triclinic Mg4Cd2Te5Se [P1] was studied in PBEsol+D3 (remark: doubtful: it includes the strain energy of another functional's geometry), where its formation energy referenced to the Cc phases of Mg2CdTe3 and Mg2CdSe3 equals 11.97 meV per atom.